Calculated properties

| Formula | Case | Theory | Remark | Segregation energy from a substitutional site in bulk MoSi2 (negative if bound) (most stable site) [eV] |
|---|---|---|---|---|
| P substitution for Mo at the (103)[010] symmetric tilt GB in C11b-type MoSi<sub>2</sub> | 1 solute atom per 0.99 nm² | RPBE | not checked against measurements | -1.34 |